Calculated properties

When Ca2Pd6Ge in R-3m is calculated with r2SCAN meta-GGA, the plasma frequency is 3.57 eV, the rms Fermi velocity is 6.14 ×10⁵ m/s, the resistivity times mean free path is 25.7 ×10⁻¹⁶ Ω m², the lowest plasma frequency is 3.44 eV, the highest plasma frequency is 3.81 eV and the resistivity times mean free path along best axis is 23.6 ×10⁻¹⁶ Ω m².